First-principles data

compound; system; functional; remark; result
clean Ru(0001) surface; "surface Ru atom (bonded to 9 Ru, and to 2 C of the adsorbate; level with the adsorbate-free surface's top heavy atom; one of 2 alike) beside the adsorbed product of the step Ru(EtCp)2 → C14H17Ru* + H* (Ru(EtCp)2 dissociates at a C-H bond of an ethyl's CH3), surface coverage 0.99 nm⁻²"; r2SCAN ΔSCF on r2SCAN+rVV10 geometries; "its lab check passed, but had no case like this; the product may have lower forms"; "Ru 3d5/2 XPS peak position on a Fermi-referenced binding-energy scale calibrated with one measured line 279.66 eV; Ru 3d5/2 BE shift from the substrate signal -0.34 eV; ΔBE_initial(Ru 3d5/2) vs. substrate peak -0.29 eV; ΔBE_final(Ru 3d5/2) vs. substrate peak -0.05 eV"
bare (110) face of RuAl; "surface Ru atom (bonded to 6 Al and 4 Ru, and to I of the adsorbate; 0.1 Å above the adsorbate-free surface's top heavy atom; one of 5 alike) beside reacted SiI4 (split into ISi (on Ru) and 3 × I (on Ru)), surface coverage 1.00 nm⁻²"; PBEsol ΔSCF on r2SCAN+rVV10 geometries; "its lab check passed, but had no case like this; its calibration, in a metal, may not carry over; other products may be lower"; Ru 3d5/2 XPS peak position on a Fermi-referenced binding-energy scale calibrated with one measured line 278.76 eV